Calculated properties

[r2SCAN] rhombohedral Lu4AuCu2Ga (space group R-3m): K_0 = 89 GPa
[SevenNet-0 (machine-learned potential)] monoclinic ordered ZnS0.25Se0.25Te0.5 (space group C2/m): K_0 = 71 GPa
[PBEsol] trigonal ordered AlP0.5Sb0.5 (space group P3m1): K_0 = 66 GPa
[MACE-MPA-0 (machine-learned potential)] tetragonal FePd2Al3 (space group P4/mmm): K_0 = 168 GPa
[PBEsol] tetragonal LiIn2BiSe2 (space group I-4m2): K_0 = 32 GPa
[PBEsol] rhombohedral GaAlO3 (space group R3m): K_0 = 215 GPa
[PET-OMAD-S (machine-learned potential)] orthorhombic Ti3WCN2 (space group Imm2): K_0 = 244 GPa
[PET-OMAD-S (machine-learned potential)] rhombohedral Nb2W3 (space group R-3m): K_0 = 233 GPa
[r2SCAN] triclinic Cu2ZnBr2I2 (space group P1): K_0 = 25 GPa
[MACE-MPA-0 (machine-learned potential)] trigonal Ga3B2SbN3As3 (space group P31m): K_0 = 71 GPa
[MACE-MPA-0 (machine-learned potential)] orthorhombic Mg2Y3In (space group Cmmm): K_0 = 49 GPa
[PBEsol] tetragonal Ta5W4Al (space group P4/mmm): K_0 = 238 GPa
[PET-OMat-S (machine-learned potential)] monoclinic CrWP8 (space group C2): K_0 = 122 GPa
[r2SCAN] tetragonal Pt5AuP (space group P4/mmm): K_0 = 232 GPa
[MACE-MPA-0 (machine-learned potential)] monoclinic V10Ru (space group C2/m): K_0 = 208 GPa
[PET-OMat-S (machine-learned potential)] tetragonal BaCaPb (space group P4/nmm): K_0 = 24 GPa